DFT results

| formula | space group | system | functional | remark | result |
|---|---|---|---|---|---|
| C14 Laves phase TiFe2 | - | -2% equibiaxial strain in (11-20) | DFT-PBEsol | doubtful | strain energy 11.15 meV per atom |
| InB3N2As2 | R3m | at 12 GPa | DFT-PBEsol | - | cell volume per atom 11.4 Å3/atom |